B3 aluminum antimonide, S-on-Sb substitution, q = +1, defect density 1×10²⁰ cm⁻³, without phonon-carrier scattering by PBEsol (partly with r²SCAN force constants) + T-matrix and Boltzmann transport (remark: the same calculation in r2SCAN missed its lab check on dopants that give free carriers; the defect's scattering is probably a little low) -> reduction in lattice thermal conductivity at 300 K 37 %, additional thermal resistivity at 300 K 14 m K/kW
tetragonal rutile stannic oxide, Cu at an interstitial site, q = +2, S = 1/2, no electron-phonon scattering, defect density 1e20 cm⁻³, orientational average by r²SCAN + T-matrix and Boltzmann transport (remark: this method missed its lab check on dopants that give free carriers; the defect's scattering is probably a little low; leaves out scattering by the defect's spin or reorientation) -> reduction in lattice thermal conductivity at 300 K 37 %, additional thermal resistivity at 300 K 12 m K/kW